Ta-site vacancy in a-TaN, average over sites; r2SCAN (remark: not checked against measurements; a learned potential made the glass; sites were chosen for an easy hop of the host's atom); activation barrier for an adjacent Ta atom to fill the vacancy 1.58 eV